{"formula": "AlN(0001) with 0.75 ML NH2 and 0.25 ML NH3 on the top-layer Al atoms", "case": "band of the torsion of NH3 bonded to Al (mixed with the motion of the slab's own bonds; one mode per cell), cell area 1.0 nm²", "xc": "r2SCAN+rVV10", "remark": "the slab has an unscreened polarization field", "harmonic wavenumber [cm-1]": 545}
{"formula": "Si(001)-(2×1) surface covered with adsorbed hydrogen", "case": "band of the symmetric B-H stretch of BH2 bonded to two Si (one mode per cell) at the reacting site after the step BH3(g) + H* → BH2* + H2(g) (at a surface Si atom), cell area 2.4 nm²", "xc": "r2SCAN+rVV10", "remark": "the product may have lower forms", "harmonic wavenumber [cm-1]": 2464, "anharmonic wavenumber (Morse estimate) [cm-1]": 2360, "harmonic wavenumber with D in place of H [cm-1]": 1783}
{"formula": "gallium arsenide", "case": "carbon-arsenic pair (CAs–AsGa), charge -1, C3v symmetry, local vibrational mode: the highest of 2, 2-fold degenerate", "xc": "PBEsol at r2SCAN's lattice", "remark": "the cell may be too small", "harmonic wavenumber (64-site cell, one k-point) [cm-1]": 524}
{"formula": "corundum (alumina)", "case": "hydrogen-fluorine pair (H_i–F_O), charge -2, C1 symmetry, local vibrational mode: the 3rd highest of 3, a bend or wag of H across its bonds to Al and Al", "xc": "PBEsol at r2SCAN's lattice", "harmonic wavenumber (80-site cell, one k-point) [cm-1]": 948}